Simulation summary

Q: What does r²SCAN, of the electrons alone, at long wavelengths give for hexagonal RbLiBeF4 [P63]?
A: The birefringence is 0.005 and the refractive index is 1.362.

Q: What does r²SCAN give for cubic PmTmMg2 [Fm-3m]?
A: The mean atomic volume is 28 Å³ per atom.

Q: What does derived from harmonic phonons (r²SCAN+U, with PBE+U's Born charges) give for orthorhombic LiCrF4 [Cmmm]?
A: The harmonic C_V per unit volume at 298 K from r2SCAN with a Hubbard U correction is 3.12 MJ/(m³·K).

Q: What does r²SCAN give for Mo2O6·H2O [Cc]?
A: The calculated electronic band gap is 2.1 eV.

Q: What does r²SCAN+rVV10 give for trigonal GeO2 [P-3m1]?
A: The ΔH_f is -1.7 eV atom⁻¹.
Experiment gives GeO2 (phase not stated) a formation enthalpy of -538 kJ/mol (298 K).

Task: estimate the r²SCAN result for rhombohedral Pd3HgPbSe2 [R-3m].
Answer: ΔH_f -0.4 eV atom⁻¹

Q: What does r²SCAN, for the best-conducting or the mean polarisation give for tetragonal Cu5Zn4Ga [P4/nmm]?
A: The ħω_p of the lowest plasmon (most conductive polarisation or polarisation average) is 14.07 eV.

Q: What does r²SCAN give for tetragonal Zr2RuSi2 [P4/mbm]?
A: The ρ is 6.78 g/cc, the energy above the convex hull of competing phases is 25 meV per atom, the cohesive energy per atom is 6.36 eV atom⁻¹ and the total density of states (TDOS) at E_F is 0.32 per eV per atom.

Q: What does r²SCAN give for rhombohedral KBi(CO3)2 [R-3]?
A: The ΔH_f is -1.6 eV atom⁻¹.

Task: estimate the r²SCAN+rVV10, for the best-conducting or the mean polarisation result for trigonal CuHg2SbF6 [P-31m].
Answer: photon energy at which the imaginary part of the interband dielectric function reaches 1 (highest-conductivity polarization or polarization average) 0.60 eV and ħω_p of the lowest plasmon (most conductive polarisation or polarisation average) 4.01 eV

Task: estimate the r²SCAN, of the electrons alone, at long wavelengths result for Zn2Si2O3(BO3)2 [P21].
Answer: birefringence 0.095 and refractive index 1.582

Q: What does r²SCAN give for monoclinic MgZn(SeO3)2 [P21/c]?
A: The highest zone-centre vibrational wavenumber excluding the longitudinal-optical (LO) shift is 790 cm^-1, the wavenumber of the most intense Raman band in the 700–1400 cm⁻¹ region is 752 cm^-1, the absolute Raman efficiency of the dominant line in the 700–1400 cm⁻¹ window is 616.7 10⁻⁹ per cm and steradian, the Raman efficiency summed over all non-longitudinal modes between 700 and 1400 cm⁻¹ is 633.4 10⁻⁹ per cm and steradian and the integrated intensity of the strongest Raman peak between 700 and 1400 cm⁻¹ relative to the whole spectrum is 57 %.

Task: estimate the a learned potential, harmonic, on a structure that the potential relaxed and DFT didn't result for cubic Sr3AsF3 [Pm-3m] (element: Sr).
Answer: minimum optical mode frequency at Γ from a machine-learning force field (MLFF, imaginary modes negative) -133 cm^-1, highest zone-centre mode wavenumber from an ML force field neglecting LO/TO splitting 259 cm^-1, phonon ω_min over cell-doubling q (ML potential, < 0 if imaginary) -131 cm^-1, wavenumber of the largest imaginary mode from a machine-learned force field (written as negative, 0 if absent) -133 cm^-1 and maximum phonon frequency (machine-learning potential) 303 cm^-1

Task: estimate the r²SCAN result for hexagonal KBaP [P-62m].
Answer: high-frequency relative permittivity 6.95, frequency of the softest optical mode at the Brillouin-zone center 49 cm^-1, highest Γ-point phonon frequency including LO–TO splitting 251 cm^-1 and mean infrared-active phonon frequency 64 cm^-1

Q: What does r²SCAN+rVV10 with independent particles and HSE06's gap, where absorption reaches 1 per μm give for monoclinic Y6Cu3I25 [Cm] (gap: HSE06, wavelength: 589, thickness: 500) (remark: by direct transitions alone, 0.36 eV above the indirect gap)?
A: The threshold energy hν for an absorption coefficient of 1 per micron is 1.82 eV.

Q: What does r²SCAN+rVV10 give for orthorhombic Ag3TeI [Pmmn]?
A: The mean atomic volume is 26 Å³ per atom.

Q: What does isotropic Eliashberg theory in PBEsol give for RhPb2 [Fm-3m]?
A: The superconducting critical temperature T_c from the isotropic Eliashberg equations is 0.6 K.
Experiment gives RhPb2 (C16, I4/mcm) a superconducting temperature of 2.66 K.

Q: What does GGA-PBEsol give for cubic Nb12AlGe2Sb [Fm-3]?
A: The mean atomic volume is 17 Å³ per atom.

Q: What does r²SCAN give for Zn8BN [P3m1]?
A: The second-largest principal plasma energy ħω_p as a fraction of the largest is 1.

Task: estimate the r²SCAN+rVV10 result for orthorhombic LiAgO2 [Pnma].
Answer: mean atomic volume 12 Å³ per atom

Q: What does r²SCAN give for LiMnSe2 [I41/amd]?
A: The ΔH_f is -1.0 eV atom⁻¹.

Task: estimate the r²SCAN result for rhombohedral SrGaAsO [R3m].
Answer: mean atomic volume 21 Å³ per atom

Q: What does r²SCAN give for triclinic CsInSn2Te6 [P1]?
A: The ρ is 5.03 g/cc, the energy above the convex hull of competing phases is -19 meV per atom and the cohesive energy per atom is 2.82 eV atom⁻¹.

Task: estimate the r²SCAN result for tetragonal TlInTe2 [I4/mcm].
Answer: high-frequency relative permittivity 10.59, frequency of the softest optical mode at the Brillouin-zone center 15 cm^-1 and highest Γ-point phonon frequency including LO–TO splitting 186 cm^-1